the reaction CH3C(C)CH2* → CH3C(C)CH* + H* on Ru(10-11); harmonic transition-state theory on RPBE//rev-vdW-DF2; log10 of the forward rate constant in s⁻¹ at 200 °C: 11.2; log10 of the forward rate constant in s⁻¹ at 300 °C: 11.6; log10 of the forward rate constant in s⁻¹ at 400 °C: 11.9; log10(k_rev/s⁻¹) at 300 °C, per site at unit coverages: 6.0
*CH3C(CH)CH2 → *CH3C(CH)CH + *H over Mo(110); harmonic transition-state theory on r2SCAN+rVV10//rev-vdW-DF2 (remark: the same calculation in rev-vdW-DF2 missed its lab check on barriers); log10 of the forward rate constant in s⁻¹ at 200 °C: 10.2; log10 of the forward rate constant in s⁻¹ at 300 °C: 10.8; log10 of the forward rate constant in s⁻¹ at 400 °C: 11.2; log10(k_rev/s⁻¹) at 300 °C, per site at unit coverages: 4.9
CH2CHC_ad → CHCHC_ad + H_ad on δ-Ni2Si (100) (Ni-terminated, axes b < a < c); harmonic transition-state theory on RPBE//rev-vdW-DF2; log10 of the forward rate constant in s⁻¹ at 200 °C: 3.5; log10 of the forward rate constant in s⁻¹ at 300 °C: 5.1; log10 of the forward rate constant in s⁻¹ at 400 °C: 6.3; log10(k_rev/s⁻¹) at 300 °C, per site at unit coverages: 5.8
*CH3O → *CH3 + *O over Ir(111); harmonic transition-state theory on optB88-vdW//rev-vdW-DF2 (remark: the same calculation in rev-vdW-DF2 missed its lab check on barriers); log10 of the forward rate constant in s⁻¹ at 200 °C: -0.9; log10 of the forward rate constant in s⁻¹ at 300 °C: 1.6; log10 of the forward rate constant in s⁻¹ at 400 °C: 3.3; log10(k_rev/s⁻¹) at 300 °C, per site at unit coverages: -3.4
dissociation of adsorbed COH into CO* and H* on Al-terminated RuAl(100); harmonic transition-state theory on r2SCAN+rVV10//rev-vdW-DF2 (remark: the same calculation in rev-vdW-DF2 missed its lab check on barriers); log10 of the forward rate constant in s⁻¹ at 200 °C: 4.7; log10 of the forward rate constant in s⁻¹ at 300 °C: 6.1; log10 of the forward rate constant in s⁻¹ at 400 °C: 7.2; log10(k_rev/s⁻¹) at 300 °C, per site at unit coverages: -3.6
conversion of Co(cyclo[CCHCHCHCH])* to Co* and cyclo[CCHCHCHCH]* on CoAl(110) with both Al and Co in the terminating layer; harmonic transition-state theory on r2SCAN+rVV10//rev-vdW-DF2 (remark: the same calculation in rev-vdW-DF2 missed its lab check on barriers; the energy of spin polarization is rev-vdW-DF2's; the saddle has no imaginary mode on a rigid slab; may be too high, as its change with spin is borrowed; the slab's lower magnetic state isn't used); log10 of the forward rate constant in s⁻¹ at 200 °C: 1.8; log10 of the forward rate constant in s⁻¹ at 300 °C: 3.8; log10 of the forward rate constant in s⁻¹ at 400 °C: 5.2
loss of one I atom from adsorbed AlClI3 to the Al/Ir-terminated IrAl(110) surface, leaving AlClI2* and I*; harmonic transition-state theory on RPBE//rev-vdW-DF2 (remark: a bond is so stretched that an adsorbate may be little more than its pieces; the saddle has no imaginary mode on a rigid slab; further bonds break past the saddle); log10 of the forward rate constant in s⁻¹ at 200 °C: 12.0; log10 of the forward rate constant in s⁻¹ at 300 °C: 12.0; log10 of the forward rate constant in s⁻¹ at 400 °C: 12.0
*CH3NH2 → *CH3NH + *H over Rh(111); harmonic transition-state theory on RPBE//rev-vdW-DF2; log10 of the forward rate constant in s⁻¹ at 200 °C: 1.0; log10 of the forward rate constant in s⁻¹ at 300 °C: 3.2; log10 of the forward rate constant in s⁻¹ at 400 °C: 4.7; log10(k_rev/s⁻¹) at 300 °C, per site at unit coverages: 4.9; log10 of the reaction probability per gas-surface collision at 300 °C: -8.9
the reaction Ti(N(CH3)2)2Cl2* → Ti(N(CH3)2)2Cl* + Cl* on Si-terminated C54-TiSi2(111); harmonic transition-state theory on optB88-vdW//rev-vdW-DF2 (remark: the same calculation in rev-vdW-DF2 missed its lab check on barriers); log10 of the forward rate constant in s⁻¹ at 200 °C: 3.7; log10 of the forward rate constant in s⁻¹ at 300 °C: 5.3; log10 of the forward rate constant in s⁻¹ at 400 °C: 6.5; log10(k_rev/s⁻¹) at 300 °C, per site at unit coverages: 9.1; log10 of the reaction probability per gas-surface collision at 300 °C: -0.8
the reaction AlH3* → AlH2* + H* on Al-terminated θ-CuAl2(001); harmonic transition-state theory on RPBE//rev-vdW-DF2 (remark: the saddle is mainly another motion than the bond's breaking); log10 of the forward rate constant in s⁻¹ at 200 °C: 9.1; log10 of the forward rate constant in s⁻¹ at 300 °C: 9.8; log10 of the forward rate constant in s⁻¹ at 400 °C: 10.4; log10(k_rev/s⁻¹) at 300 °C, per site at unit coverages: 10.4; log10 of the reaction probability per gas-surface collision at 300 °C: 0.0
the reaction Ta(CH3)3Cl2* + H* → Ta(CH3)2Cl2* + CH4* on N-terminated ε-TaN(10-11); harmonic transition-state theory on optB88-vdW//rev-vdW-DF2 (remark: the same calculation in rev-vdW-DF2 missed its lab check on barriers; a lower path, on which other bonds change too, may exist; a much lower path may exist); log10 of the forward rate constant in s⁻¹ at 200 °C, per site at unit coverages: -6.1; log10 of the forward rate constant in s⁻¹ at 300 °C, per site at unit coverages: -2.8; log10 of the forward rate constant in s⁻¹ at 400 °C, per site at unit coverages: -0.4; log10(k_rev/s⁻¹) at 300 °C, per site at unit coverages: -5.1
the reaction Ta(CH3)3Cl2* + H* → Ta(CH3)3Cl* + HCl* on Si-terminated TaSi2(10-12); harmonic transition-state theory on rev-vdW-DF2 (remark: this method missed its lab check on barriers); log10 of the forward rate constant in s⁻¹ at 200 °C, per site at unit coverages: -0.7; log10 of the forward rate constant in s⁻¹ at 300 °C, per site at unit coverages: 1.8; log10 of the forward rate constant in s⁻¹ at 400 °C, per site at unit coverages: 3.5; log10(k_rev/s⁻¹) at 300 °C, per site at unit coverages: 9.2
reaction of adsorbed NH3 with adsorbed O to form adsorbed NH2 and adsorbed OH on the Al-terminated (110) facet of Al3Ti; harmonic transition-state theory on rev-vdW-DF2 (remark: this method missed its lab check on barriers; the barrier may be too low, as DFT didn't follow the whole path); log10 of the forward rate constant in s⁻¹ at 200 °C, per site at unit coverages: 1.8; log10 of the forward rate constant in s⁻¹ at 300 °C, per site at unit coverages: 3.4; log10 of the forward rate constant in s⁻¹ at 400 °C, per site at unit coverages: 4.6; log10(k_rev/s⁻¹) at 300 °C, per site at unit coverages: 7.3